Simulation summary

Compound & Case & Method & Remark & Average M–O_2c bond length on the positive polar face [angstrom] & Mean Bader charge of 2-coordinate oxygen at the positively polarised face [e] & Average M–O_4c bond length on the positive polar face [angstrom] & Mean Bader charge of 4-coordinate oxygen at the positively polarised face [e] & ⟨d(M–OH)⟩ for μ_2-OH on the P+ face [angstrom] & Average QTAIM charge of OH with 2 cation neighbors at the surface with positive polarization charge [e] \\
\hline
slab model of the orthorhombic Pca21 Hf$_{0.5}$Zr$_{0.5}$O$_2$ (001) surface (free-standing, 6 cation layers) & polar axis c, Hf and Zr in alternate planes, at +1.5% biaxial strain, with 1 × (OH⁻ added on the positive face and H⁺ added on the negative face) per 27 Å² cell & r2SCAN+rVV10 & not checked against measurements & 2.00 & -1.29 & 2.23 & -1.37 & 2.27 & -0.71 \\